First-principles data

Crystal, System, Theory, Remark, Lattice thermal conductivity at room temperature with defect scattering from force-constant changes only [W/(m K)]
zinc-blende silicon carbide, "substitutional bismuth impurity at the carbon site, q = +1, n_def = 1 × 10²⁰ cm⁻³, no scattering by free carriers", HSE06 (partly with r2SCAN force constants) + T-matrix and Boltzmann transport, the same calculation in r2SCAN missed its lab check on dopants that give free carriers; the defect's scattering is probably a little low, 314